TiAlC2 [P4/mmm] was studied in RPA@r²SCAN (remark: doubtful: it includes the strain energy of another functional's geometry), where its E_f equals -0.14 eV per atom.
Within PET-MAD-S 1.6 (machine-learned potential), In3BAs3Sb [Pmm2] is found to have an E_f of -0.06 eV per atom.
Within SevenNet-0 (machine-learned potential), Cu5In [P-62m] is found to have an E_f of 0.03 eV per atom.
Within r²SCAN+SOC, Mg6Cu2AuBi3 [Immm] (remark: doubtful: it includes the strain energy of another functional's geometry) is found to have an E_f of -0.07 eV per atom.
Within rev-vdW-DF2, Cd2SCl2 [P-3m1] is found to have an E_f of -0.99 eV per atom.
KCaCoH6 [F-43m] was studied in LDA, where its E_f equals -0.53 eV per atom.
KTlHfF6 [P312] was studied in vdW-DF3-opt2, where its E_f equals -3.27 eV per atom.
MgGa2Te4 [P-42m] was studied in rSCAN (remark: doubtful: it includes the strain energy of another functional's geometry), where its E_f equals -0.58 eV per atom.
Within GGA-PBEsol, Ba4BiP3O10 [P1] is found to have an E_f of -2.36 eV per atom.
CsRbHfBr4I2 [Cm] was studied in MS-PBEl, where its E_f equals -1.60 eV per atom.
Mo4ZnInC2 [P-6m2] was studied in optB88-vdW (remark: doubtful: it includes the strain energy of another functional's geometry), where its E_f equals -0.01 eV per atom.
Within PET-MAD-S 1.6 (machine-learned potential), Cu5Si [P-62m] is found to have an E_f of -0.07 eV per atom.